{"formula": "Ga₄BP₅ (11-20) surface", "sg": "R3m, rhombohedral", "case": "film 7.4 angstroms in thickness", "xc": "PBEsol", "surface energy [J/m²]": 0.73}
{"formula": "Y₂ScTe₂ (yttrium scandium telluride)", "sg": "P4/mbm, tetragonal", "case": "(101) facet, film 12.4 angstroms in thickness", "xc": "HSE06", "remark": "doubtful: it includes the strain energy of another functional's geometry", "surface energy [J/m²]": 0.84}
{"formula": "intermetallic W₅Ag₃ (100) surface", "sg": "Immm, orthorhombic", "case": "film 8.3 angstroms in thickness", "xc": "PBEsol", "surface energy [J/m²]": 2.71}
{"formula": "Ni6SnSe2", "sg": "I4mm", "case": "(100) surface, 7.3 Å film", "xc": "PBEsol", "surface energy [J/m²]": 1.39}